DFT results

With r²SCAN, we obtain for an Au atom dissolved interstitially in amorphous InGaZnO4 (charge +3, mean over cells' lowest sites) (remark: this method missed its lab check; a learned potential made the glass) a minimum interatomic distance to Au of 1.99 Å.